Calculated properties

compound & symmetry & case & theory & remark & substitution energy [eV] \\
\hline
Pt-Pd-Al compound PtPdAl & Pnma, no. 62 & Si$_{\mathrm{Al}}$ center, substitution level 1/8 & DFT (PBEsol) & - & 0.5 \\
Z-phase NbCrN & - & W$_{\mathrm{Cr}}$ center, substitution level 1/8 & PET-OMat-S (machine-learned potential) & - & 0.2 \\
CV$_2$ & P-3m1, no. 164 & P$_{\mathrm{C}}$ center, substitution level 1/9 & DFT (PBEsol) & - & 1.7 \\
Ba$_2$ZnO$_3$ (barium zinc oxide) & C2/c, no. 15 & Au$_{\mathrm{Zn}}$ center, substitution level 1/4 & hybrid DFT (HSE06) & doubtful: it includes the strain energy of another functional's geometry & 3.9 \\
V$_{12}$SnGe$_3$ (vanadium tin germanide) & Pmmm, no. 47 & As$_{\mathrm{Ge}}$ center (site 2 of 2), substitution level 1/6 & DFT (r2SCAN) & - & -0.6 \\
Hf3TaAl2C2 & P3m1 & Y substituting for Hf (site 2 of 3), 1 in 12 & DFT (PBEsol) & - & 1.4 \\
MAX-phase Ta$_2$GaC & - & Ag$_{\mathrm{Ga}}$ center, substitution level 1/8 & DFT (r2SCAN) & - & 1.3 \\
BaCa2MgSe4 & Cmcm & As substituting for Se (next to 4 Ca), 1 in 16 & hybrid DFT (HSE06) & - & 2.8 \\
Pt-Pd compound Pt$_2$Pd$_3$ & I4/mmm, no. 139 & Au$_{\mathrm{Pd}}$ center (next to 8 Pd and 4 Pt), substitution level 1/15 & SevenNet-l3i5 (machine-learned potential) & - & 0.0 \\
CaHf$_4$S$_8$ (calcium hafnium sulfide) & R-3m, no. 166 & W$_{\mathrm{Hf}}$ center (site 1 of 2), substitution level 1/8 & DFT (r2SCAN) & doubtful & 3.8 \\
Y-Au-Zn-Al compound Y$_2$Au$_3$Zn$_4$Al & P-4m2, no. 115 & Ni$_{\mathrm{Zn}}$ center (site 3 of 3), substitution level 1/16 & hybrid DFT (HSE06) & doubtful: it includes the strain energy of another functional's geometry & 0.0 \\
α-molybdenum diboride & P6/mmm, no. 191 & Sc$_{\mathrm{Mo}}$ center, substitution level 1/8 & hybrid DFT (HSE06) & doubtful: it includes the strain energy of another functional's geometry & -3.3 \\
YAu$_2$Si$_2$ (yttrium gold silicide) & I4/mmm, no. 139 & Sb$_{\mathrm{Si}}$ center, substitution level 1/10 & PET-OMat-S (machine-learned potential) & - & 0.8 \\
Mo-Pt-Cu compound MoPt$_2$Cu & P4/mmm, no. 123 & Nb$_{\mathrm{Mo}}$ center, substitution level 1/8 & PET-MAD-S 1.6 (machine-learned potential) & - & -0.9 \\
Sr$_3$GeO & Imma, no. 74 & As$_{\mathrm{Ge}}$ center, substitution level 1/8 & DFT (r2SCAN) & - & -0.8 \\
NiAs-type AuSn & - & As$_{\mathrm{Au}}$ center, substitution level 1/16 & DFT (LDA) & doubtful: it includes the strain energy of another functional's geometry & 0.8 \\
In$_2$Ga$_5$As$_2$Sb$_5$ & Imm2, no. 44 & Te$_{\mathrm{As}}$ center, substitution level 1/4 & DFT (r2SCAN) & doubtful & 0.4 \\
Ge7SSe2Te4 & Cm & Bi substituting for Te (site 2 of 4), 1 in 12 & PET-OMAD-S (machine-learned potential) & doubtful: it relaxed to a cell whose proportions differ from the given one's by over 8% & 0.9 \\
Ca$_2$RhPt$_3$Si$_4$ (calcium rhodium platinum silicide) & C222, no. 21 & As$_{\mathrm{Si}}$ center (site 3 of 3), substitution level 1/12 & r²SCAN+rVV10 & - & 0.4 \\
Sc-Ni-Ga compound ScNiGa$_4$ & P2$_1$/m, no. 11 & In$_{\mathrm{Ga}}$ center (2-fold site), substitution level 1/16 & MACE-MPA-0 (machine-learned potential) & - & 0.6 \\
Ta-Ni compound Ta$_2$Ni$_3$ & P4/nmm, no. 129 & Nb$_{\mathrm{Ta}}$ center (10-fold site), substitution level 1/16 & DFT (PBEsol) & - & 0.3 \\
TaSn2PtSe8 & P3m1 & P substituting for Se (site 5 of 8), 1 in 32 & rVV10 & - & 0.7 \\
Au3Cu & Pm-3m & V substituting for Au, 1 in 24 & MACE-MPA-0 (machine-learned potential) & - & 0.4 \\
Zn$_5$S$_2$SeTe$_2$ & Cm, no. 8 & Cl$_{\mathrm{S}}$ center (site 1 of 2), substitution level 1/6 & r²SCAN+D4+SOC & doubtful: it includes the strain energy of another functional's geometry & 1.8 \\
dicobalt boride (Co$_2$B) & I4/mcm, no. 140 & Au$_{\mathrm{Co}}$ center, substitution level 1/16 & DFT (r2SCAN) & doubtful & 2.3 \\
Cs4Re6Se13 & C2/c & Os substituting for Re (site 2 of 3), 1 in 12 & DFT (PBEsol) & - & 1.2 \\
Hf2Cu2Ga & P4/mbm & Li substituting for Ga, 1 in 6 & DFT (r2SCAN) & - & 1.8 \\
AgNCO & P2$_1$/m, no. 11 & Sb$_{\mathrm{Ag}}$ center, substitution level 1/8 & HSE06+D3(BJ) & doubtful: it includes the strain energy of another functional's geometry & 1.5 \\
K$_3$YB$_2$O$_6$ & Pnnm, no. 58 & Cl$_{\mathrm{O}}$ center (site 2 of 2), substitution level 1/24 & DFT (r2SCAN) & - & 4.9 \\
rock-salt InP & Fm-3m & Sb substituting for P, 1 in 16 & DFT (PBEsol) & - & 0.4 \\
InAl$_5$As$_4$Sb$_2$ & P3m1, no. 156 & Sn$_{\mathrm{Al}}$ center (site 4 of 5), substitution level 1/20 & DFT (r2SCAN) & - & 1.5 \\
Mg$_3$CdZn$_2$O$_6$ (magnesium cadmium zinc oxide) & Pmm2, no. 25 & Al$_{\mathrm{Zn}}$ center (site 1 of 2), substitution level 1/8 & hybrid DFT (HSE06) & - & -3.0 \\